Calculated properties

formula  system  theory  remark  result
CHCHNH* on NiSi(010) (Ni/Si termination, cell with b < a < c)  -  rev-vdW-DF2  -  minimum bond length from adsorbed-species carbon to surface silicon 1.85 Å; minimum bond length from adsorbed-species carbon to surface nickel 2.27 Å; minimum bond length from adsorbed-species nitrogen to surface silicon 1.80 Å; maximum C–H bond distance in the adsorbate 1.10 Å; C–C bond length in the adsorbate 1.39 Å; C–N bond length in the adsorbate 1.35 Å
AlN(0001) with 75% of the surface Al atoms bearing NH<sub>2</sub> and 25% bearing NH<sub>3</sub>  reaction NH2* + EtOH → OEt* + NH3 (EtOH = ethanol), 1.00 nm² cell, gas at 10 Pa  transition-state theory on r2SCAN+rVV10  this method missed its lab check on sticking probabilities; an unconfirmed saddle; the polar slab has an unscreened field; with estimated vibrations  Arrhenius activation energy of the reaction from the adsorbed state at 250 °C 2.80 eV; base-10 logarithm of the Arrhenius A factor for reaction from the adsorbed precursor state in s⁻¹ at 250 °C 12.9; log k (base 10, k in s⁻¹) for the surface reaction from the adsorbed state at 250 °C -14.1; log10 of the reactive uptake coefficient at 250 °C -29.3
amorphous Al<sub>2</sub>O<sub>3</sub> with 7.2 OH sites per square nanometer on which Ru(PhEt)(Et-chd) has chemisorbed by Ru-O bond formation and H transfer from surface O-H to the Et-chd ligand  H2 adsorbed, 1.11 nm² cell  rev-vdW-DF2//r2SCAN+rVV10  not checked against measurements; one patch of a glass that a learned potential made; the slab has a lower form  molecular adsorption energy (negative if bound) -0.11 eV
oxygen vacancy in amorphous indium–gallium–zinc oxide (In:Ga:Zn atomic ratio 2:1:2)  mean over sites, Fermi level at the conduction band minimum, against ½O2  HSE  a learned potential made the glass; not checked against measurements  ΔE<sub>f</sub> (charge +2) 2.84 eV
polar o-ZrO<sub>2</sub> with 12.5% of the cations replaced by Sn  stress-free, one quasi-random Zr28Sn4O64 cell, single domain, axis 1 the long one and 3 along the polarization as counted from fluorite  r²SCAN  not checked against measurements  elastic tensor component C<sub>11</sub> 225 GPa; elastic tensor component C<sub>22</sub> 362 GPa; elastic tensor component C<sub>33</sub> 351 GPa; elastic tensor component C<sub>23</sub> 106 GPa; elastic tensor component C<sub>13</sub> 39 GPa; elastic tensor component C<sub>12</sub> 82 GPa
the reaction CH2C(C)C(C)CH2O* → CH2C(C)C(C)CHO* + H* on Ru(0001)  -  rev-vdW-DF2  not checked against measurements  ΔE<sub>rxn</sub> (species adsorbed separately) -0.28 eV
La-substituted wurtzite GaN (8.33% cation-site substitution)  (0001) film at +2% biaxial strain, one quasi-random Ga44La4N48 cell  HSE06 on r2SCAN+rVV10 geometries  this method missed its lab check  calculated energy gap (counting any defect levels) 2.69 eV
AsH<sub>3</sub>(ads) on surface-fluorinated monoclinic-phase ZrO<sub>2</sub>(-111) with 18.0 F per 100 Å²  coverage 0.75 per nm², intact  r2SCAN+rVV10  not checked against measurements; the surface is metastable, as it has a lower form; a bond of the surface opens  adsorption energy, negative when adsorption is favourable -0.51 eV